Compound & Space group & System & Functional & Result \\
\hline
Mo3In & Pm-3n & - & DFT (PBEsol) & volume 16.2 Å^3/atom \\
YCu$_2$Al$_3$ & P6/mmm & strained +4.5% in shear between [0001] and [11$\bar{2}$0] & hybrid DFT (HSE06) & softest optical mode frequency at q = 0 (negative if unstable) 121.8 cm^-1 \\